Calculations on LiICl2 (P63/mmc) (at 2 GPa) with DFT (r2SCAN) yield a computed VBM–CBM gap of 0.76 eV.
With r2SCAN+SOC, we obtain for Zn4Mg3Te7 (Cm) (remark: doubtful: it includes the strain energy of another functional's geometry) a heat of formation of -0.75 eV per atom.
Calculations on Zn4CdMgSe6 (P3m1) (-2.25% [1-100] uniaxial strain, lateral dimensions fixed) with MS-PBEl yield a computed minimum vertical band gap of 1.294 eV.
With DFT (r2SCAN), we obtain for Al6Zn2Fe (P-62m) ((0001) in-plane biaxial strain of -1%) a computed VBM–CBM gap of 0.00 eV.
With DFT (PBEsol), we obtain for Ta2TiHfSi8 (P2) a density of states within about 0.4 eV of the Fermi energy of 0.272 states/eV per atom.
With HSEsol, we obtain for S (Pnnm) (at 6 GPa) a computed minimum vertical band gap of 2.651 eV.
With DFT (LDA), we obtain for GaSbSe2Te (P3m1) a heat of formation of -0.29 eV per atom.
Calculations on GaInSSe (Pmn21) ((001) in-plane biaxial strain of +1%) with DFT (r2SCAN) (remark: doubtful) yield an electron effective mass of 0.42 m0.
Calculations on HfGeO4 (Cmmm) with r2SCANh yield an optical absorption threshold at 10 per micron of 6.467 eV, a reflectance R at λ = 589 nm of 11.26 %, a refractive index at 589 nm of 2.010, a k (589 nm) of 0.000, a refractive index at 193 nm of 2.525 and a k (193 nm) of 0.142.
With DFT (PBEsol), we obtain for half-Heusler PbNiTi an electron effective mass of 0.74 m0.
With vdW-DF2, we obtain for CdZnMg2O4 (C2/m) a computed VBM–CBM gap of 1.67 eV.
With DFT (PBEsol), we obtain for CoNi3Cu4 (I4/mmm) (at 15 GPa) a unit-cell parameter a of 3.415 Å, a c-axis lattice parameter of 13.93 Å, a crystallographic density Dx of 10.00 g/cm³, an average nearest-neighbour interatomic distance of 2.415 Å and an average distance from the Co site to its 12 nearest neighbors of 2.435 Å.
Calculations on ZnAgPS2O2 (C2) with WC yield a computed VBM–CBM gap of 1.79 eV.
Calculations on TaCoNiAl5 (Pmm2) with hybrid DFT (HSE06) yield an incompressibility of 147 GPa.
Calculations on TiRh (P4/mmm) with LDA (VWN) yield a computed VBM–CBM gap of 0.00 eV. Experimentally, TiRh (phase not stated) has a band gap of 0 eV (a metal, no gap).
With M06, we obtain for AuAgK2Rb2P2 (Pm) a computed minimum vertical band gap of 2.448 eV.
With DFT (LDA), we obtain for Co3C (R-3c) a density of states within about 0.2 eV of the Fermi energy of 1.325 states/eV per atom, a near-EF spin polarization of -58.20 % and a largest local magnetic moment (spin contribution) of 0.793 μB.
Calculations on LaAg3O4 (Pm-3n) (on the lattice of LaCu3O4) with hybrid DFT (HSE06) yield a computed VBM–CBM gap of 0.00 eV.
With DFT (PBEsol), we obtain for Au2ScCaGe2 (P-3m1) a density of states within about 0.2 eV of the Fermi energy of 0.395 states/eV per atom.
With DD-r2SCANH, we obtain for MgSr4Te5 (I4/mmm) a computed VBM–CBM gap of 2.65 eV.
Calculations on Mo2Ti2CN (Imm2) ((100) in-plane biaxial strain of -3%) with optB88-vdW yield a density of states within about 0.2 eV of the Fermi energy of 0.863 states/eV per atom, an elastic strain energy of 20.05 meV/atom and a mean in-plane stress (negative in compression) of -9.082 GPa.
Calculations on C6H7FO3 (P1) (pressure: 1 GPa) with DFT (LDA) yield a computed minimum vertical band gap of 4.802 eV.
With DFT (PBEsol), we obtain for Be2Zn3S3Te2 (R3m) an atomic volume of 20.5 Å³/atom.
With DFT (PBEsol), we obtain for Ca3Al3Ge2NbO14 (P321) a heat of formation of -2.79 eV per atom.